DFT results

| crystal | system | functional | result |
|---|---|---|---|
| first intermediate in the aqueous oxidation of the In-As bond of In(OH)2(H2O)-AsH2 (a cluster model of InAs) by H2O2 | 3 further explicit waters, etchant at 1 mol/L, multistep oxidation; at this point: with the bond whole and no new group other than water on the metal after the oxidant has split | B3LYP-D4/C-PCM | In–As distance to the leaving group 2.635 Å |
| fourth transition state in the aqueous cleavage of the In-As bond of In(OH)2(H2O)-AsH2 (a cluster model of InAs) by water (helped by NH3) | 3 further explicit waters, etchant at 1 mol/L, a path on which the metal first binds the new group; at this point: In-As breaks | B3LYP-D4/C-PCM | In–As distance to the leaving group 3.457 Å; absolute value of the imaginary frequency 41 cm^-1 |